a free-standing (-111) film of 5 cation layers cut from monoclinic (P21/c) ZrO2, at -1.5% biaxial strain, bare by LDA on r2SCAN+rVV10 geometries (remark: not checked against measurements) => surface energy σ (mean of both faces, relative to the equally strained crystal) 1.2 J m⁻², excess energy over the strain-free bulk monoclinic polymorph (P21/c) 328.7 meV per cation, energy of the equally strained parent crystal relative to the unstrained bulk monoclinic (P21/c) phase -5.9 meV per cation, abs. face-to-face vacuum-level offset 0.00 eV
vacuum-separated Hf0.5Zr0.5O2 (211) slab containing 2 cation planes and constructed from the antipolar orthorhombic structure (space group Pbca), indices defined for lattice constants 10.0, 5.2, 5.1 Å, hafnium and zirconium occupying alternate planes, nothing adsorbed by PBEsol on r2SCAN+rVV10 geometries (remark: not checked against measurements; it may have no barrier to the lower form; only metastable) => surface energy σ (mean of both faces) 1.2 J m⁻², relative energy with the bulk monoclinic (P21/c) phase set to zero 914.1 meV per cation, abs. face-to-face vacuum-level offset 0.03 eV
vacuum-separated HfO2 (100) slab containing 6 cation planes and constructed from the antipolar orthorhombic structure (space group Pbca), indices based on a 10.0 × 5.2 × 5.0 Å unit cell, 2×1 in-plane supercell, no adsorbates by r2SCAN on r2SCAN+rVV10 geometries (remark: not checked against measurements) => surface energy σ (mean of both faces) 2.0 J m⁻², relative energy with the bulk monoclinic (P21/c) phase set to zero 577.8 meV per cation, parent bulk phase energy with the monoclinic (P21/c) bulk set to zero 44.1 meV per cation, abs. face-to-face vacuum-level offset 0.00 eV